Simulation summary

Mg₃Pt₃SnSb₂ (space group Imm2) by r2SCAN → least plasma energy over polarisations 5.33 eV, share of sunlight that a flat surface absorbs 32 %, plasmonic quality −ε1/ε2 at 633 nm 2.23, reflectance at 633 nm 77 %, transmittance of daylight through a film 10 nm thick 74 %